TiW2Mn (P4/nmm, #129) | DFT (r2SCAN) | density of states N(E) averaged over approximately E_F ± 0.2 eV 0.534 states/eV per atom
TaTiCu (P4/nmm, #129), cell parameters taken from HfTiCu | DFT-PBEsol | density of states N(E) averaged over approximately E_F ± 0.2 eV 1.226 states/eV per atom
PdIn2 (Fm-3m, #225) | SCAN | density of states N(E) averaged over approximately E_F ± 0.2 eV 0.361 states/eV per atom | Fermi velocity averaged over the Fermi surface 12.23 10⁵ m/s
NbTi2SSe5 (P3m1) | HSEsol | density of states N(E) averaged over approximately E_F ± 0.2 eV 0.285 states/eV per atom
Ir3Si (I4/mcm), +4.5% biaxial strain in the (001) plane, other dimensions held | vdW-DF-C09 | density of states N(E) averaged over approximately E_F ± 0.2 eV 0.843 states/eV per atom
CrMoO6 (P4/mmm, #123) | WC | density of states N(E) averaged over approximately E_F ± 0.2 eV 0.479 states/eV per atom
Fe2CoPd3Ni2 (R3m) | DFT (r2SCAN) | density of states N(E) averaged over approximately E_F ± 0.2 eV 0.926 states/eV per atom | spin polarization ratio near the Fermi energy -66.62 % | maximum local spin moment 3.142 μB
Y2Sc2O (P4/mmm, #123), at 6 gigapascals | DFT-PBEsol | density of states N(E) averaged over approximately E_F ± 0.2 eV 0.988 states/eV per atom
ordered In0.5Ga0.5Bi (C2/m, #12), +2.4% (001) biaxial strain, out-of-plane dimension fixed | DFT (LDA) | density of states N(E) averaged over approximately E_F ± 0.2 eV 0.411 states/eV per atom
RhNiAl2 (Fm-3m, #225) | DFT (LDA) | density of states N(E) averaged over approximately E_F ± 0.2 eV 0.587 states/eV per atom | Fermi velocity averaged over the Fermi surface 5.079 10⁵ m/s
Cr5Se4 (I4/m, #87) | DFT-PBEsol | density of states N(E) averaged over approximately E_F ± 0.2 eV 0.991 states/eV per atom
FeIr3 (P63/mmc, #194) | DFT-PBEsol (remark: not the ground state; doubtful) | density of states N(E) averaged over approximately E_F ± 0.2 eV 1.252 states/eV per atom
Y2O (P-3m1), on the lattice of Sc2O | BLYP | density of states N(E) averaged over approximately E_F ± 0.2 eV 0.912 states/eV per atom | Fermi velocity averaged over the Fermi surface 2.374 10⁵ m/s
SnPdTe3Se (P3m1, #156) | DFT (LDA) | density of states N(E) averaged over approximately E_F ± 0.2 eV 0.447 states/eV per atom
Co2ScO6 (P-31m, #162), cell parameters taken from Co2BiO6 | DFT-PBEsol | density of states N(E) averaged over approximately E_F ± 0.2 eV 0.644 states/eV per atom | spin polarization ratio near the Fermi energy -94.81 % | maximum local spin moment 0.871 μB
ordered Hf0.5Zr0.5S1.5Te0.5 (P3m1, #156) | hybrid DFT (HSE06) | density of states N(E) averaged over approximately E_F ± 0.2 eV 0.174 states/eV per atom